Calculations on AgGaO2 in P3m1, trigonal with MACE-MPA-0 (machine-learned potential) yield an enthalpy of formation of -1.30 eV/atom.

Calculations on Pd6CuAu in P2/m, monoclinic (fixed Ni6CuAu cell) with PBEsol+DMFT yield a long-time d-shell moment in the paramagnet (maximum over sites) of 0.084 Bohr magnetons, a maximum equal-time d-shell moment of 0.688 Bohr magnetons and a quasiparticle mass enhancement factor m*/mb of 1.111.